First-principles data

Ga₂ScBN₄ [P3m1, #156] (at the lattice parameters of Ga₂AlBN₄) was studied in rev-vdW-DF2, where its hole effective mass mh* harmonically averaged over directions equals 0.644 m₀.